First-principles data

Compound, Symmetry, System, Functional, Remark, Seebeck coefficient at 600 K and a carrier concentration of 1e+18 cm⁻³ [μV/K], Seebeck coefficient at 600 K and a carrier concentration of 1e+19 cm⁻³ [μV/K], Seebeck coefficient at 600 K and a carrier concentration of 1e+20 cm⁻³ [μV/K], Seebeck coefficient at 600 K and a carrier concentration of 1e+21 cm⁻³ [μV/K]
half-Heusler MgCuSb, F-43m, electrons, r2SCAN + spin-orbit coupling, "The undoped crystal's own electrons and holes change the coefficient by 10 μV/K or more up to 10²¹ per cm³ at 300 K, up to 10²¹ at 600 K and up to 10²¹ at 900 K, and the second set's often at heavier doping and lower temperature too. Those values hang on the overlap, and on giving electrons and holes the same relaxation time. r2SCAN can close a real gap. HSE06 gives these bands no gap", 0, -1, -3, -21